Simulation summary

[GGA-PBEsol] a 3-atom Zn cluster on bare β-Mo2N(001), lowest heaped or upright form: shortest Zn-Zn distance in the cluster = 2.48 angstrom, shortest adsorbate–N(surface) distance = 2.11 angstrom, sum of the Bader charges of the cluster atoms = -0.07 e, total Hirshfeld spin moment of the cluster = 0.0 μ_B, adhesion energy from a single-point free-cluster reference at the supported geometry (positive if bound) = 3.15 eV
[r2SCAN+rVV10] Zn_3 cluster on clean NiSi(010), Miller index in the Pnma setting (b = shortest axis), putative ground state, reactive adsorption included (remark: may include a change of the surface itself; it reacts with the surface, and a lower structure may well be missing; the thin slab distorts; the surface is metastable, as it has a lower form): shortest Zn-Zn distance in the cluster = 2.95 angstrom, shortest adsorbate–Si(surface) distance = 2.37 angstrom, sum of the Bader charges of the cluster atoms = 0.82 e, total Hirshfeld spin moment of the cluster = 0.0 μ_B, adhesion energy from a single-point free-cluster reference at the supported geometry (positive if bound) = 5.92 eV